Computed values

| Compound | Case | Theory | Remark | Bond length O-W (to the adsorbate) [Å] | Hydrogen-bond length from H to its acceptor (accepted from O) [Å] |
|---|---|---|---|---|---|
| hydroxylated MgO(111), with 13.1 bridging OH per nm² | surface O atom (bonded to W of the adsorbate; accepting an H bond from O; 2.6 Å above the adsorbate-free surface's top heavy atom) beside reacted WF6 (split into F5OW (with O from the slab, with no bond to the surface) and F (on Mg)), coverage 1.09 per nm² | r2SCAN+rVV10 | other products may be lower | 1.73 | 1.62 |